[r²SCAN+rVV10] freestanding anatase (I41/amd) TiO2 (101) slab with 4 cation layers, 1 O per face swapped for 2 Cl each, both faces, 2×1 cell of area 39 Å² (remark: not checked against measurements): layer-averaged cation Bader charge (cation layer 1 from the surface, mean of top and bottom) = 2.29 e, layer-averaged cation Bader charge (cation layer 2 from the surface, mean of top and bottom) = 2.35 e
[r²SCAN+rVV10] vacuum-separated ZrO2 (101) slab containing 5 cation planes and constructed from the non-centrosymmetric orthorhombic structure (space group Pca2_1), polar axis: c, adsorbates: none (remark: not checked against measurements; it may have no barrier to the lower form; only metastable): cation Bader charge averaged over cation layer 1 (layer 1 at the positive polar face) = 2.58 e, cation Bader charge averaged over cation layer 2 (layer 1 at the positive polar face) = 2.65 e, cation Bader charge averaged over cation layer 3 (layer 1 at the positive polar face) = 2.67 e, cation Bader charge averaged over cation layer 4 (layer 1 at the positive polar face) = 2.67 e, cation Bader charge averaged over cation layer 5 (layer 1 at the positive polar face) = 2.60 e
[r²SCAN+rVV10] unsupported (01-11) film of hexagonal (P-3m1) La2O3, 6 cation layers thick, orientation referred to a 3.9 Å × 3.9 Å × 6.1 Å cell, in-plane strain εxx = εyy = +2%, uncovered faces (remark: not checked against measurements): layer-averaged cation Bader charge (cation layer 1 from the surface, mean of top and bottom) = 2.07 e, layer-averaged cation Bader charge (cation layer 2 from the surface, mean of top and bottom) = 2.08 e, layer-averaged cation Bader charge (cation layer 3 from the surface, mean of top and bottom) = 2.08 e
[r²SCAN+rVV10] substrate-free film of 8 cation planes cut parallel to (100) from a halite-type ZnO crystal (Fm-3m), (2×2) surface cell of 36 Å², 2 H2O adsorbed per side (remark: not checked against measurements): layer-averaged cation Bader charge (cation layer 1 from the surface, mean of top and bottom) = 1.30 e, layer-averaged cation Bader charge (cation layer 2 from the surface, mean of top and bottom) = 1.31 e, layer-averaged cation Bader charge (cation layer 3 from the surface, mean of top and bottom) = 1.32 e, layer-averaged cation Bader charge (cation layer 4 from the surface, mean of top and bottom) = 1.32 e
[r²SCAN+rVV10] isolated slab with 5 metal-atom layers built from bulk Fm-3m HfO2 in the (111) orientation, 44 Å² surface cell, 2 O swapped for NH on each of the top and bottom faces (remark: not checked against measurements; the film left that phase as it relaxed, and what it became depends on the search): layer-averaged cation Bader charge (cation layer 1 from the surface, mean of top and bottom) = 2.62 e, layer-averaged cation Bader charge (cation layer 2 from the surface, mean of top and bottom) = 2.68 e, layer-averaged cation Bader charge (cation layer 3 from the surface, mean of top and bottom) = 2.68 e